Computed values

Sc4Al3N7 in R3m | HSE06 | calculated smallest direct gap 2.538 eV
Pt2Cu3 in R-3m, (0001) plane strained biaxially by -1.2% | r²SCAN | lattice constant a 2.660 Å | lattice constant c 32.02 Å | density 14.74 g/cm³ | mean distance to the nearest neighbour 2.592 Å | shortest distance from Pt to its first shell of neighbours 2.659 Å | longest distance from Pt to its first shell of neighbours 2.672 Å
Zn3AsBrCl2 in Pm | r²SCAN | energy of formation -0.91 eV per atom
VNi2 in Cmcm | MACE-MPA-0 (machine-learned potential) | elastic Debye temperature 450.4 K
Hf3TiS8 in C2/m | DD-RSH-CAM | calculated band gap 0.91 eV
CSi5 in Cmc2_1 | PET-OMAD-S (machine-learned potential) | volume 17.7 Å³ per atom
Zn3CdSSe2Te in Pm | GGA-PBEsol | bulk modulus 58 GPa
CsIrTe2 in R-3m, +2.25% uniaxial strain along [0001] | GGA-PBEsol | lowest optical phonon at the zone centre (negative if imaginary) 47.85 cm⁻¹
MnSiO3 in R-3, +0.8% biaxial strain in the (0001) plane | HISS (remark: without LO-TO splitting) | top optical phonon 824 cm⁻¹
TaTiMoP3 in R3 | LDA (remark: doubtful: it includes the strain energy of another functional's geometry) | energy of formation -1.02 eV per atom
Sr3GeO4 in Amm2 | SevenNet-0 (machine-learned potential) | energy of formation -2.39 eV per atom
BeCdSn2As4 in I-4 | PET-OMAD-S (machine-learned potential) (remark: without LO-TO splitting) | top optical phonon 490 cm⁻¹
PbSi4C5 in P3m1 | LAK (remark: doubtful: it includes the strain energy of another functional's geometry) | energy of formation 0.27 eV per atom
Zn5Cu4 in I4/mmm | MACE-MPA-0 (machine-learned potential) (remark: without LO-TO splitting) | top optical phonon 182 cm⁻¹
ScZr4TaSi4 in P4/m | MS1 | density of states within about 0.2 eV of the Fermi level 0.738 states/eV per atom
Pb4CdS3Se2 in I4mm | HISS | calculated band gap 0.98 eV